When the band of the bend of OH bonded to Si (mixed with the Si-O stretch of OH bonded to Si; motion of the slab's own bonds; one mode per cell) at the reacting site before the step O-SiMe3* + SiH(NMe2)3 → O-SiH(NMe2)2* + SiMe3(NMe2) (earlier: SiMe3(NMe2) binds at O-H and loses NMe2 as HNMe2) on (101) surface of α-cristobalite SiO₂ with 4.9 Q³ silanols/nm² (simulation cell of 1.6 nm²) is calculated with DFT-PBEsol (remark: not checked against measurements), the infrared intensity (per cell, field normal to the surface) is 5.2 km/mol.

When Cl on C's site next to Mg on Si's site in 4H-SiC (P63mc) (4H polytype, charge 0, spin 1/2, on the hexagonal site of C and the quasi-cubic site of Si, about C1 symmetry, nucleus: C with 4 Si at 1.83 to 1.90 Å, 1.83 Å from the atom with the most spin, the higher in isotropic coupling's size of 2 such) is calculated with r2SCAN on HSE06 geometries, the net spin on the atom (in its Voronoi cell) is 0.030 electrons.

We ran optB88-vdW//rev-vdW-DF2 on the reaction (Cp)* → cyclo[CCHCHCHCH]* + H* on Si-terminated NiSi2(111) precovered with 7.8 O per nm² (1.15 nm² cell) (remark: the same calculation in rev-vdW-DF2 missed its lab check on clean surfaces' barriers; the layer has a lower arrangement that the search missed; the surface itself rearranges; counts from the reactant's rearranged layer; the search may have missed a lower arrangement of the layer; may include a further rebuilding of the surface) and found that its energy of the transition state less that on the clean surface, both relative to the gas is 0.13 eV.

When a polar o-phase (Pca21) ZrO₂ (010) film with 5 layers of metal ions and vacuum on both sides (polar c axis, bare surfaces) is calculated with r2SCAN+rVV10 (remark: not checked against measurements; it may have no barrier to the lower form; only metastable), the surface stress along the cell's 5.08 Å edge (positive if tensile) is 0.43 N/m, the surface stress perpendicular to the cell's 5.08 Å edge (positive if tensile) is 3.49 N/m and the magnitude of the shear surface stress along the cell's 5.08 Å edge is 3.20 N/m.

When the reaction Ru(PhEt)(chd)* → Ru(PhEt)* + chd* on Ru(0001) precovered with 0.6 PhEt per nm² (1.59 nm² cell, PhEt: ethylbenzene, chd: 1,3-cyclohexadiene) is calculated with harmonic transition-state theory on RPBE//rev-vdW-DF2 (remark: the barrier may be too high, as the path starts above the reactants' lowest state; may be too fast, as any rise to the separated fragments isn't counted; further bonds break past the saddle), the log10 of the reaction probability per collision from the gas (300 °C, if the layer doesn't block it) is -45.3.

We ran DD-r2SCAN on Hf at the Al position adjacent to Ca at the Al position in corundum (aluminum oxide) (energetically preferred configuration in each charge state) (remark: the supercell may bias an open shell's anisotropy; not checked against measurements) and found that its lowest principal value of the elastic dipole (positive if it expands the crystal) (charge +1, Fermi level at the valence band top) is 37.2 eV, its middle principal value of the elastic dipole (positive if it expands the crystal) (charge +1, Fermi level at the valence band top) is 37.6 eV and its highest principal value of the elastic dipole (positive if it expands the crystal) (charge +1, Fermi level at the valence band top) is 42.6 eV.

We ran optB88-vdW//rev-vdW-DF2 on the dissociation of adsorbed AlH(CH₃)₂ into adsorbed Al(CH₃)₂ and H on Al/Sc-terminated Al₃Sc(111) with 8.6 preadsorbed Cl atoms per nm² (A = 1.16 nm²) (remark: the same calculation in rev-vdW-DF2 missed its lab check on clean surfaces' barriers; the saddle has no imaginary mode on a rigid slab; the layer rearranges into a higher form than its reference, and a lower one may exist; it binds differently on the clean surface) and found that its energy of the transition state less that on the clean surface, both relative to the gas is 0.27 eV.

We ran DFT-HSE06 on a Ga atom (bonded to 5 O at 1.86 to 2.00 Å; 2.7 Å from the defect's centre; 0.8 Å into the amorphous InGaZnO4 from the interface) at an O vacancy with added S (charge +6; 2.3 Å into the amorphous InGaZnO4 from the interface) in a stack of all-amorphous Al₂O₃-on-InGaZnO₄ stack (remark: one small model of the interface; includes a wider rearrangement of the stack; an unsure alignment; atoms move off their sites; the passivant doesn't stay bonded at the defect) and found that its intrinsic-atomic-orbital (IAO) charge of Ga (ground state) is 1.13 e.